Simulation summary

## Ru [P63/mmc], randomly placed Mn atoms on Ru sites, 3.1 per 100 lattice sites, begun with parallel moments, atoms at rest, averaged over directions
LDA + Kubo-Greenwood on PBEsol geometries results
remark: the extrapolation to zero broadening is over 20% unsure; may be somewhat high, as the method gives the perfect crystal a resistivity too; functionals differ widely on it
spin-resolved residual resistivity for spin aligned with the starting magnetization: 1.6 uOhm cm
residual resistivity ρ_↓ of the spin channel antiparallel to the initial magnetic moments: 1.8 uOhm cm

## CoSi₂ [#225], random distribution of Co on the Si sublattice, 2.9 per 100 lattice sites, i.e. 4% of the Si sublattice, ferromagnetic initialization, static lattice, directionally averaged
PBEsol + Kubo-Greenwood results
spin-resolved residual resistivity for spin aligned with the starting magnetization: 120 uOhm cm
residual resistivity ρ_↓ of the spin channel antiparallel to the initial magnetic moments: 170 uOhm cm

## Co2Si [Pnma], antisite disorder, long-range order parameter 0.91, where 1 is ordered and 0 random, begun with parallel moments, atoms at rest, averaged over directions
LDA + Kubo-Greenwood on PBEsol geometries results
remark: not checked against measurements; may be somewhat high, as the method gives the perfect crystal a resistivity too; unreliable and perhaps mostly an artifact, as the method gives even the perfect crystal a sizable resistivity; the host has few or slow carriers, so it may be off severalfold; any ferromagnetism of this host is weak, and may not be real
spin-resolved residual resistivity for spin aligned with the starting magnetization: 210 uOhm cm
residual resistivity ρ_↓ of the spin channel antiparallel to the initial magnetic moments: 380 uOhm cm

## Ti₅Si₃ [#193], random distribution of silicon vacancies, 6.2 per 100 lattice sites, i.e. 17% of the Si sublattice, ferromagnetic initialization, static lattice, directionally averaged
r²SCAN + Kubo-Greenwood on PBEsol geometries results
remark: the host has few or slow carriers, so it may be off severalfold; some moments ended antiparallel, which may not be the lowest order; this functional tends to overestimate metals' moments; relaxed without spin
spin-resolved residual resistivity for spin aligned with the starting magnetization: 340 uOhm cm
residual resistivity ρ_↓ of the spin channel antiparallel to the initial magnetic moments: 370 uOhm cm